compound	space group	functional	result
VMoN2	P-3m1	DFT-r2SCAN	average DOS within approximately ±0.2 eV of the Fermi level 0.477 states/eV per atom; ⟨v_F⟩ 4.927 10⁵ m/s; direction-averaged Drude plasma frequency 6.359 eV; in-plane Drude plasma frequency 6.791 eV; c-axis Drude plasma frequency 5.391 eV; (ρλ)_avg over directions 7.132 10⁻¹⁶ Ω m²
Mo-Pt compound MoPt3	No. 139	AM05	average DOS within approximately ±0.2 eV of the Fermi level 0.763 states/eV per atom; ⟨v_F⟩ 4.329 10⁵ m/s
MgY3N (magnesium yttrium nitride)	No. 221	DFT-PBEsol	average DOS within approximately ±0.2 eV of the Fermi level 1.068 states/eV per atom; G_VRH 50.87 GPa; VRH-averaged elastic modulus E 125.1 GPa; elastic tensor component C11 137.4 GPa; elastic tensor component C12 47.12 GPa; elastic tensor component C44 55.12 GPa
SrAg5	P6/mmm	AM05	average DOS within approximately ±0.2 eV of the Fermi level 0.393 states/eV per atom